Simulation summary

1. rhombohedral Pd$_{4}$Ga$_{3}$Ge in R3, No. 146, neutral palladium-site vacancy (next to 5 Ga, 2 Ge and 6 Pd), 32 atoms/cell: r2SCAN+SOC density of states within about 0.4 eV of the Fermi energy 0.226 states/eV per atom